Computed values

| crystal | symmetry | method | result |
|---|---|---|---|
| Mo2RuNi | #139 | WC | atomic volume 13.6 Å³/atom |
| SnGeSeTe | #160 | r²SCAN+SOC | E_f -0.21 eV/atom |
| Y4As3S | Cmmm | PET-OMAD-S (machine-learned potential) | θ_D from elastic constants 350.1 K |
| Ni2AuAg | #225 | PBEsol | total magnetic moment per atom 0.11 μ_B/atom |